DFT results

ThMnSiN in P4/nmm | r2SCAN | volume per atom: 18.0 A^3/atom